Calculated properties

r²SCAN+rVV10 gives a surface O atom (bonded to 2 Hf; 3.6 Å below the adsorbate-free surface's top heavy atom) beside intact adsorbed SiH(NMe2)3 on fluorinated (-111) surface of monoclinic HfO2 with 18.3 F atoms per nm² (coverage 0.76 per nm²) (remark: the surface is metastable, as it has a lower form; a bond of the surface opens) a min. O-Hf bond distance of 1.89 Å and a longest O–Hf bond length of 1.97 Å.
r²SCAN+rVV10 gives tetragonal (P42/nmc) Hf0.75Zr0.25O2:Sc with Sc at a cation-site fraction of 12.5% and compensating V_O at an O-site fraction of 3.12% (stress-free, one quasi-random Hf21Zr7Sc4O62 cell) a V/N_cation of 32.76 Å3.
RPBE//rev-vdW-DF2 predicts that Ru(acac)3* → Ru(CH3C(O)CHC(CH2)O)(acac)2* + H* on Zn-modified Ru(0001) (Zn coverage 15.7 nm⁻²) (1.59 nm² cell, acac: acetylacetonate) (remark: it binds differently on the clean surface) has a change in transition-state energy from the clean surface, with both energies relative to the gas of 2.09 eV.
RPBE//r²SCAN+rVV10 predicts that the etch step Br2(g) → Br (held as an anion, near the surface but with no covalent bond to it) + Br (on a further Si and its neighbour Si), with the surface's Si-Si parted (the first reaction of Br2 near the Si-Si dimer bond of (*Si)2(*SiH)SiBr) on H-Si(100) surface (2×1, 1 H on each dimer atom) (1.18 nm² cell) (remark: r2SCAN+rVV10 missed its lab check on barriers; another bond may react more easily) has a forward barrier from the adsorbed state of 0.53 eV, an ETS (relative to separated reactants) of 0.63 eV, an Ea,rev of -0.13 eV and an overall barrier height (largest energy of any state relative to any preceding state) of 0.76 eV.
r²SCAN+rVV10 predicts that the etch step *InF3 + HF(g) → *InF3-F + H (on 1 O) (HF splitting its H-F bond) on fluorinated cubic bixbyite In2O3(111) with F density 10.1 nm⁻² (at a site with one In that starts bonded to O at 2.09, O at 2.17, O at 2.29, F at 2.11, F at 2.16 and F at 2.24 Å, 1.78 nm² cell) (remark: the surface has many forms, and lower ones may exist) has a In-F distance at the transition state (a bond that the reaction forms) of 2.22 Å and a fluorine–hydrogen separation in the transition state for the bond that breaks of 1.02 Å.
transition-state theory with Eckart tunneling on CCSD(T)//ωB97X-D3(BJ) predicts that the gas-phase protolysis TaCl5 + CH3C(O)OH → Ta(CH3C(O)O)Cl4 + HCl (remark: the same calculation in ωB97M-V missed its lab check on rates; part of the path wasn't followed, so the barrier may be higher; overstated, as the saddle lies below the reactants; its basis overbinds saddles with such heavy atoms, so the barrier is probably too low) has a log10 of the high-pressure-limit rate constant (cm³ molecule⁻¹ s⁻¹) at 100 °C of -12.4, a log10 of the high-pressure-limit rate constant (cm³ molecule⁻¹ s⁻¹) at 200 °C of -12.7, a log10 of the high-pressure-limit rate constant (cm³ molecule⁻¹ s⁻¹) at 300 °C of -12.9 and a log10 of the high-pressure-limit rate constant (cm³ molecule⁻¹ s⁻¹) at 400 °C of -13.0.
r²SCAN gives an In atom (neighbours O at 2.02, 2.11, 2.16 and 2.30 Å; H at 2.37 Å; nearest metal Zn at 2.80 Å; 2.32 Å from the defect) at an O vacancy holding one H (charge 0; as H on metal; the missing O was bonded to 3 In; nearest metals In at 2.2 Å, In at 2.3 Å, In at 2.4 Å, Zn at 3.2 Å and In at 3.7 Å) in low-density a-InGaZnO4 model with ρ = 4.75 g·cm⁻³ (remark: a learned potential made the glass; it may ionize in a larger cell; this form is never the stable one in HSE06) a s-projected atomic spin population (PAW sphere) of 0.015 electrons, an on-site p spin magnetisation within the PAW radius of 0.021 electrons and a local d spin magnetization in the PAW sphere of 0.016 electrons.
r²SCAN ΔSCF predicts that the (Ti_Ga–Li_Ga) defect complex in beta-Ga2O3 (charge -1, on the Ga site with 6 O at 1.94 to 2.07 Å, atom: O with 1 Ti at 1.79 Å, 1 Ga at 1.84 Å and 1 Li at 2.21 Å, 1.8 Å from the defect) (remark: such values missed their lab check) has an O 1s BE shift referenced to the same crystallographic site in the pristine host of -0.44 eV, an O 1s BE shift referenced to the mean over O sites in the pristine host of -0.66 eV, an initial-state contribution to the O 1s core-level shift relative to the same site in the perfect crystal of -0.13 eV and a screening contribution to the O 1s binding-energy shift with respect to the corresponding site in the pristine crystal of -0.31 eV.